Computed values

We ran vdW-DF-cx on a bismuth-on-tin substitution in stannite CZTSe (1 of 4 replaced) (remark: doubtful: it includes the strain energy of another functional's geometry) and found that its substitution energy is 0.9 eV.
When S substituting for P in NaSnP (space group Cmc21) (under +1% of biaxial strain in the (10-10) plane (on the ordered crystal's own axes), 1 in 8) is calculated with PBEsol (remark: doubtful: it includes the strain energy of another functional's geometry), the substitution energy is -0.5 eV.
We ran PBEsol on Al substituting for B in a sheet of BAs (1 in 16) (remark: doubtful: it includes the strain energy of another functional's geometry) and found that its substitution energy is 0.2 eV.
When a tin-on-gallium substitution in Al3Ga3As3SbP2 (space group P31m, No. 157) (1 of 9 replaced) is calculated with PET-MAD-S 1.6 (machine-learned potential), the substitution energy is 0.8 eV.